First-principles data

We ran r2SCAN on Ag6Au5Zn in Immm and found that its volume is 17.1 Å³ per atom.